With RPBE, we obtain for a (100)-oriented surface of Pt5P2 (space group C2/c) an O adsorption energy (RPBE) of 0.34 eV, a C adsorption energy (RPBE) of 2.96 eV and a ΔE_C* − ΔE_O* (RPBE) of 2.62 eV.

With HSE, we obtain for MgHg2Te3 (space group Cc) a calculated smallest direct band-gap energy E_g,dir of 0.99 eV and a calculated band gap with SOC of 0.70 eV.